harmonic transition-state theory on r²SCAN+rVV10//rev-vdW-DF2 gives the reaction Ir(MeCp)(chd)* → Ir(cyclo[CH2CHCHCHCHCH])(MeCp)* + H* on Ir(111) (chd: 1,3-cyclohexadiene) (remark: the same calculation in rev-vdW-DF2 missed its lab check on barriers; an adsorbate's ring lies on the surface, and has nearly left its metal) a base-10 logarithm of the per-site reverse rate constant in s⁻¹ at 300 °C and unit coverages of -18.6.
harmonic transition-state theory on optB88-vdW//rev-vdW-DF2 predicts that the reaction Co(tmeda)Cl2* + Si* → Co(tmeda)Cl* + SiCl* on Si-terminated CoSi2(111) (tmeda: tetramethylethylenediamine) (remark: the same calculation in rev-vdW-DF2 missed its lab check on barriers; the barrier may be too low, as DFT didn't follow the whole path) has a base-10 logarithm of the per-site reverse rate constant in s⁻¹ at 300 °C and unit coverages of 7.2.
harmonic transition-state theory on optB88-vdW//rev-vdW-DF2 gives the reaction RhCl(PF3)2* + Al* → Rh(PF3)2* + AlCl* on Rh(211) (remark: the same calculation in rev-vdW-DF2 missed its lab check on barriers; the barrier may be far too high, as the path may not begin at the reactant's lowest pose; the path may not begin at the reactant's pose; further bonds break past the saddle) a base-10 logarithm of the per-site reverse rate constant in s⁻¹ at 300 °C and unit coverages of 0.9.
harmonic transition-state theory on rev-vdW-DF2 predicts that the reaction Ru(dmbd)(CO)2* → Ru(dmbd)(CO)* + CO* on Ru(10-15) (dmbd: 2,3-dimethylbutadiene) (remark: this method missed its lab check on barriers; the path may not begin at the reactant's pose; no saddle, as the path falls straight to the products) has a base-10 logarithm of the per-site reverse rate constant in s⁻¹ at 300 °C and unit coverages of 12.7.
harmonic transition-state theory on RPBE//rev-vdW-DF2 gives the dissociation of adsorbed Si₃H₈ into adsorbed SiH₃SiH₂ and SiH₃ on the Ni/Si-terminated NiSi(111) surface bearing 1.3 N,N'-diisopropylacetamidinate (iPr-amd) per nm² (1.54 nm² cell, iPr-amd: N,N'-diisopropylacetamidinate) (remark: the layer rearranges into a higher form than its reference, and a lower one may exist) a base-10 logarithm of the per-site reverse rate constant in s⁻¹ at 300 °C and unit coverages of -7.8 and a log₁₀ of the reaction probability per gas-surface collision at 300 °C, without blocking by the layer of -24.3.
harmonic transition-state theory on RPBE//rev-vdW-DF2 predicts that N₂O* → N₂* + O* on Mo(110) already carrying 2.7 × 10¹⁴ CH₂CHCH₂/cm² (surface cell area 1.12 nm²) has a base-10 logarithm of the per-site reverse rate constant in s⁻¹ at 300 °C and unit coverages of -13.9 and a log₁₀ of the reaction probability per gas-surface collision at 300 °C, without blocking by the layer of 0.0.
harmonic transition-state theory on r²SCAN+rVV10//rev-vdW-DF2 predicts that SiH₂Cl₂* → SiHCl₂* + H* over RuSi(110) in the CsCl structure type, Ru/Si-terminated, carrying 3.1 PF₃/nm² (surface cell area 0.97 nm²) (remark: the same calculation in rev-vdW-DF2 missed its lab check on clean surfaces' barriers) has a base-10 logarithm of the per-site reverse rate constant in s⁻¹ at 300 °C and unit coverages of 9.4 and a log₁₀ of the reaction probability per gas-surface collision at 300 °C, without blocking by the layer of 0.0.